DFT results

amorphous SiO2 with 4.1 OH/nm², reaction Ru(tmm)(CO)3 → Ru(tmm)(CO)2* + CO (Ru(tmm)(CO)3 = tricarbonyl(trimethylenemethane)ruthenium) at a full inhibitor layer of methanesulfonic acid (bound by MeSO3H + OH* → CH3SO3* + H2O; 3.4 per nm²), less one molecule per cell,, surface cell area 1.45 nm² | r2SCAN+rVV10 (remark: not checked against measurements; one patch of a glass that a learned potential made; the slab has a lower form) | ETS relative to the separated reactants 1.20 eV | activation energy Ea referenced to the adsorbed state 2.04 eV | ΔETS = ETS(with inhibitor) − ETS(without inhibitor), best site on each surface 0.17 eV